DFT results

Task: estimate the PBEsol result for Ca₂Au₃InGa₄ (P4̄m2, No. 115).
Answer: compression modulus 78 GPa